Calculated properties

silicon-I, Sn<sub>Si</sub>–V<sub>Si</sub> complex, charge 0, spin 1, about D3d symmetry, nucleus: Si with 3 Si at 2.35 to 2.40 Å and 1 Sn at 2.86 Å, with the most spin, mean of 6 alike / r2SCAN on HSE06 geometries (remark: the ground state is unsure) / Voronoi spin population of the atom: 0.184 electrons